When Zr2SiN4 [P-4m2] is calculated with r2SCAN, the formation energy is -1.47 eV/atom.
We ran HSE06 on Sr3CaH6F2 [F-43m] and found that its computed band gap is 3.20 eV.
When LiSr4CuNi2N4 [Fmmm] is calculated with PBEsol+DMFT at 600 K with a fixed double counting, paramagnetic, the paramagnet's gap by DMFT is 0.0 eV, the mass enhancement by DMFT is 1.70, the electronic heat capacity coefficient γ by DMFT, per formula unit is 11.9 mJ/(mol K²), the largest instantaneous local moment along one axis by DMFT is 1.08 μB and the paramagnet's largest lasting local moment along one axis by DMFT is 0.30 μB.
When Nb4V3Mn11 [P4/mmm] is calculated with r2SCAN, the volume is 14.9 Å³/atom.
When Be5BO5N [P3m1] is calculated with derived from r2SCAN and from AFQMC on cohesion (with the RPA's size correction), the cohesive energy by AFQMC per volume is 0.932 eV/Å³.
We ran r2SCAN on SrCuMoN3 [P2_1/c] (ISPIN = 1) and found that its density is 5.31 g/cm³ and its cohesive energy is 4.89 eV/atom.
We ran r2SCAN on the (310) facet of Ho2In3 [P4/m] and found that its surface energy is 0.95 J/m2.
We ran r2SCAN on Zr2GeO2 [Cmcm] and found that its net magnetic moment is 0.00 μB/atom.
When Sr2LaScO5 [C2] is calculated with r2SCAN, the volume is 15.5 Å³/atom.
We ran r2SCAN on Hf3Si5 [Cmcm] and found that its formation energy is -0.44 eV/atom.
We ran r2SCAN+rVV10 on TiP2 [C2/m] (ISPIN = 1) and found that its volume is 15.4 Å³/atom.
Experimentally, FeB (Pnma) has a density of 6.75 g/cm³. We ran PBEsol on FeB [Cmcm] and found that its density is 7.16 g/cm³, its energy above competing phases is -59 meV/atom and its states at Fermi level is 0.78 per eV per atom.